With rVV10, we obtain for C10H4P2S2 (P21/c) a volume per atom of 12 Å^3/atom. With DFT-PBEsol, we obtain for Au2CoNi3Sn8 (Pm, No. 6) a volume per atom of 19 Å^3/atom. With SevenNet-0 (machine-learned potential), we obtain for AlAu3NiPd3 (Ama2, No. 40) (remark: doubtful: it relaxed to a cell whose proportions differ from the given one's by over 8%) a volume per atom of 16 Å^3/atom. With r²SCAN+D3(BJ), we obtain for CrBr2 (Cmc21) (remark: not the ground state) a volume per atom of 27 Å^3/atom.